crystal & symmetry & case & functional & magnetic moment of Au in the lowest-energy state [μ_B] & relaxation volume in the lowest-energy state [Å3] & nearest gold-vanadium separation in the lowest-energy state [Å] & nearest gold-aluminum separation in the lowest-energy state [Å] \\
\hline
V2AlC & P63/mmc & Au migration by the vacancy mechanism, on Al's site, paired with a vacancy of Al & r2SCAN meta-GGA & 0 & 2.7 & 2.75 & 2.76 \\